Task: estimate the PBEsol ΔSCF on r2SCAN+rVV10 geometries result for an F atom (bonded to 2 W of the surface) of reacted SiF4 (split into F3Si (on W) and F (on W)) on bare W(110) (coverage 0.88 per nm²) (remark: its lab check passed, but had no case like this; other products may be lower).
Answer: binding energy E$_b$ of the fluorine 1s level with respect to the Fermi energy after calibration to one experimental line 684.32 eV